Calculated properties

r²SCAN predicts that monoclinic In3AlAsSb3 (Cm, monoclinic) has a formation energy from the elements of -0.29 eV atom⁻¹.
PET-MAD-S 1.6 (machine-learned potential) gives orthorhombic Bi5Hf4Sb3 (Fmm2, orthorhombic) a formation energy from the elements of -0.20 eV atom⁻¹.